r2SCAN+U gives Ca2VO4 (I-42d) a V quadrupolar coupling constant CQ (absolute value) of 0.390 MHz, a maximum vanadium nuclear quadrupole resonance (NQR) frequency of 0.084 MHz, an EFG tensor eigenvalue Vzz for O of -2.60 ×10²¹ V/m², an EFG asymmetry (O) of 0.83, an O quadrupolar coupling constant CQ (absolute value) of 1.61 MHz and a maximum oxygen nuclear quadrupole resonance (NQR) frequency of 0.437 MHz.
r2SCAN meta-GGA predicts that HfNi4Zn8 (I4/mmm) has a resistivity–mean free path product along the worst axis of 15.4 ×10⁻¹⁶ Ω m².
r2SCAN+rVV10 predicts that C16H22O2 (P-1, No. 2) has an elastic constant C11 of 16.6 GPa, an elastic constant C12 of 9.8 GPa, an elastic constant C13 of 4.4 GPa, an elastic constant C22 of 23.5 GPa, an elastic constant C23 of 7.4 GPa and an elastic constant C33 of 23.0 GPa.
r2SCAN+rVV10 predicts that BiIn2Te (Cmcm, No. 63) has an In 5s orbital occupancy per atom of 1.3, a normalized first moment of the occupied In 5s projected density of states about EF of -5.03 eV, an In 5p orbital occupancy per atom of 1.6, a Bi 6s orbital occupancy per atom of 1.7, a normalized first moment of the occupied Bi 6s projected density of states about EF of -10.85 eV and a Bi 6p orbital occupancy per atom of 3.3.
r2SCAN meta-GGA predicts that Ti3Nb2Mo3 (Immm) has an average atomic basin volume of titanium from Bader analysis of 10.9 Å3, an average atomic basin volume of niobium from Bader analysis of 17.8 Å3 and an average atomic basin volume of molybdenum from Bader analysis of 21.1 Å3.
r2SCAN meta-GGA predicts that Sc4MgO (C2/c) has a V/N of 19.9 Å3/atom.
r2SCAN shifted to the HSE06 gap gives LiP2 (P2_1/c, No. 14) a refractive index at 589 nm nearly normal to the bc plane of 2.85, a refractive index at 589 nm at 9° to the c axis of 3.13 and a refractive index nb at 589 nm of 3.13.
r2SCAN meta-GGA gives CNTS (C2, No. 5) an elastic constant C46 of -6.7 GPa.
r2SCAN meta-GGA gives PaRaO3 (Pnma, No. 62) a largest local spin moment inside an integration sphere of 0.77 μB, an average spin splitting in the highest 1 eV of occupied states of 0.002 eV, an average spin splitting in the lowest 1 eV of unoccupied states of 0.015 eV and an energy of the lowest competing magnetic order relative to the lowest altermagnetic order of 0.7 meV per magnetic atom.
r2SCAN meta-GGA predicts that SnAg3 (Fm-3m, No. 225) has an Ag 4d PDOS at EF (states/eV/Ag atom) of 0.039, a Sn 5s PDOS at EF (states/eV/Sn atom) of 0.069 and a Sn 5p PDOS at EF (states/eV/Sn atom) of 0.46.
r2SCAN+rVV10 gives C4H18B10N2 (C2/c, No. 15) a compression modulus of 14 GPa.
r2SCAN meta-GGA gives Ta3ReRu (P4/mmm) an unscreened free-carrier plasma energy ħω_p of 4.20 eV, a lowest unscreened intraband plasma energy over electric-field directions of 2.44 eV, an energy of the lowest plasmon mode of 16.16 eV, an absorptance averaged over the solar spectrum in the opaque limit of 41 %, a visible light transmittance of a 10 nm film of 17 % and a spectral extent of optical hyperbolicity of 0.00 eV.
r2SCAN meta-GGA gives IrNi3Hf4 (Pmm2, No. 25) an ε2 at 0.5 eV excluding the intraband (Drude) term of 80, an ε2 at 0.75 eV excluding the intraband (Drude) term of 59, an ε2 at 1 eV excluding the intraband (Drude) term of 46, an ε2 at 1.25 eV excluding the intraband (Drude) term of 31, an ε2 at 1.5 eV excluding the intraband (Drude) term of 24 and an ε2 at 2 eV excluding the intraband (Drude) term of 19.
r2SCAN+rVV10 predicts that K2Cu2USe4 (C2/m) has a V/N of 24.5 Å3/atom.
r2SCAN+rVV10 predicts that Sb2Po2S (R-3m, No. 166) has an ε2 at 0.5 eV excluding the intraband (Drude) term of 5.0, an ε2 at 0.75 eV excluding the intraband (Drude) term of 9.2, an ε2 at 1 eV excluding the intraband (Drude) term of 18, an ε2 at 1.25 eV excluding the intraband (Drude) term of 30, an ε2 at 1.5 eV excluding the intraband (Drude) term of 47 and an ε2 at 2 eV excluding the intraband (Drude) term of 49.
r2SCAN meta-GGA gives PbRb2As2O7 (C2/c, No. 15) a calculated bandgap energy of 3.71 eV.